With r2SCAN+SOC, we obtain for holes in ThTi2O6 (C2/c) a Seebeck coefficient at 600 K (doping 1e+18 per cm³) of 811 μV/K, a Seebeck coefficient at 600 K (doping 1e+19 per cm³) of 612 μV/K, a Seebeck coefficient at 600 K (doping 1e+20 per cm³) of 414 μV/K and a Seebeck coefficient at 600 K (doping 1e+21 per cm³) of 217 μV/K.

With r2SCAN+SOC, we obtain for holes in the valence band of monoclinic Ag4HgGe2S7 (Cc) (remark: The undoped crystal's own electrons and holes change the coefficient by 10 μV/K or more up to 10¹⁹ per cm³ at 900 K, and the second set's often at heavier doping and lower temperature too. Those values, of which some even have their sign reversed, hang on the gap, and on giving electrons and holes the same relaxation time. r2SCAN usually makes a gap too narrow. HSE06 gives these bands a gap of 1.62 eV) a Seebeck coefficient at 600 K (doping 1e+18 per cm³) of 659 μV/K, a Seebeck coefficient at 600 K (doping 1e+19 per cm³) of 462 μV/K, a Seebeck coefficient at 600 K (doping 1e+20 per cm³) of 265 μV/K and a Seebeck coefficient at 600 K (doping 1e+21 per cm³) of 82 μV/K.

With r2SCAN+SOC, we obtain for electrons in BaCeO3 (Imma) (remark: The electrons are so heavy that they may hop rather than move in bands, which the calculation assumes) a Seebeck coefficient at 600 K (doping 1e+18 per cm³) of -977 μV/K, a Seebeck coefficient at 600 K (doping 1e+19 per cm³) of -779 μV/K, a Seebeck coefficient at 600 K (doping 1e+20 per cm³) of -581 μV/K and a Seebeck coefficient at 600 K (doping 1e+21 per cm³) of -387 μV/K.

Calculations on holes in InP5 (Pmc21) with HSE06+SOC yield a Seebeck coefficient at 600 K (doping 1e+18 per cm³) of 614 μV/K, a Seebeck coefficient at 600 K (doping 1e+19 per cm³) of 417 μV/K, a Seebeck coefficient at 600 K (doping 1e+20 per cm³) of 228 μV/K and a Seebeck coefficient at 600 K (doping 1e+21 per cm³) of 93 μV/K.

With r2SCAN+SOC, we obtain for electrons in Ca2LuNbO6 (P21/c) a Seebeck coefficient at 600 K (doping 1e+18 per cm³) of -717 μV/K, a Seebeck coefficient at 600 K (doping 1e+19 per cm³) of -520 μV/K, a Seebeck coefficient at 600 K (doping 1e+20 per cm³) of -330 μV/K and a Seebeck coefficient at 600 K (doping 1e+21 per cm³) of -165 μV/K.

Calculations on n-type carriers in orthorhombic CsHSi2O5 (Pnma) with HSE06+SOC yield a Seebeck coefficient at 600 K (doping 1e+18 per cm³) of -493 μV/K, a Seebeck coefficient at 600 K (doping 1e+19 per cm³) of -298 μV/K and a Seebeck coefficient at 600 K (doping 1e+20 per cm³) of -126 μV/K.

Calculations on electrons in SrTiSi2O7 (Cmcm) with r2SCAN+SOC yield a Seebeck coefficient at 600 K (doping 1e+18 per cm³) of -792 μV/K, a Seebeck coefficient at 600 K (doping 1e+19 per cm³) of -594 μV/K, a Seebeck coefficient at 600 K (doping 1e+20 per cm³) of -395 μV/K and a Seebeck coefficient at 600 K (doping 1e+21 per cm³) of -195 μV/K.

Calculations on holes in the valence band of half-Heusler YPdSb (F-43m) with HSE06+SOC yield a Seebeck coefficient at 600 K (doping 1e+18 per cm³) of 139 μV/K, a Seebeck coefficient at 600 K (doping 1e+19 per cm³) of 238 μV/K and a Seebeck coefficient at 600 K (doping 1e+20 per cm³) of 104 μV/K.

Calculations on holes in CdZnTe2 (P-4m2) with r2SCAN+SOC yield a Seebeck coefficient at 600 K (doping 1e+18 per cm³) of 550 μV/K, a Seebeck coefficient at 600 K (doping 1e+19 per cm³) of 356 μV/K, a Seebeck coefficient at 600 K (doping 1e+20 per cm³) of 181 μV/K and a Seebeck coefficient at 600 K (doping 1e+21 per cm³) of 61 μV/K.

Calculations on holes in Cs2SiAs2 (Ibam) with r2SCAN+SOC yield a Seebeck coefficient at 600 K (doping 1e+18 per cm³) of 587 μV/K, a Seebeck coefficient at 600 K (doping 1e+19 per cm³) of 390 μV/K, a Seebeck coefficient at 600 K (doping 1e+20 per cm³) of 205 μV/K and a Seebeck coefficient at 600 K (doping 1e+21 per cm³) of 68 μV/K.

With HSE06+SOC, we obtain for n-type carriers in monoclinic Sr6SeS5 (C2/m) a Seebeck coefficient at 600 K (doping 1e+18 per cm³) of -583 μV/K, a Seebeck coefficient at 600 K (doping 1e+19 per cm³) of -385 μV/K, a Seebeck coefficient at 600 K (doping 1e+20 per cm³) of -196 μV/K and a Seebeck coefficient at 600 K (doping 1e+21 per cm³) of -56 μV/K.

With HSE06+SOC, we obtain for n-type carriers in tetragonal AgCuHgSnS4 (I-4) a Seebeck coefficient at 600 K (doping 1e+18 per cm³) of -314 μV/K, a Seebeck coefficient at 600 K (doping 1e+19 per cm³) of -142 μV/K and a Seebeck coefficient at 600 K (doping 1e+20 per cm³) of -49 μV/K.

Calculations on n-type carriers in tetragonal silver tantalate with r2SCAN+SOC yield a Seebeck coefficient at 600 K (doping 1e+18 per cm³) of -665 μV/K, a Seebeck coefficient at 600 K (doping 1e+19 per cm³) of -468 μV/K, a Seebeck coefficient at 600 K (doping 1e+20 per cm³) of -274 μV/K and a Seebeck coefficient at 600 K (doping 1e+21 per cm³) of -106 μV/K.

With HSE06+SOC, we obtain for electrons in Ba2Ca2BiPO (I4mm) a Seebeck coefficient at 600 K (doping 1e+18 per cm³) of -291 μV/K, a Seebeck coefficient at 600 K (doping 1e+19 per cm³) of -234 μV/K and a Seebeck coefficient at 600 K (doping 1e+20 per cm³) of -93 μV/K.

With r2SCAN+SOC, we obtain for holes in SnB4O7 (Pmn21) a Seebeck coefficient at 600 K (doping 1e+18 per cm³) of 670 μV/K, a Seebeck coefficient at 600 K (doping 1e+19 per cm³) of 472 μV/K, a Seebeck coefficient at 600 K (doping 1e+20 per cm³) of 280 μV/K and a Seebeck coefficient at 600 K (doping 1e+21 per cm³) of 127 μV/K.

Calculations on holes in the valence band of cubic Tl2TeCl6 (Fm-3m) with r2SCAN+SOC yield a Seebeck coefficient at 600 K (doping 1e+18 per cm³) of 778 μV/K, a Seebeck coefficient at 600 K (doping 1e+19 per cm³) of 579 μV/K, a Seebeck coefficient at 600 K (doping 1e+20 per cm³) of 380 μV/K and a Seebeck coefficient at 600 K (doping 1e+21 per cm³) of 176 μV/K.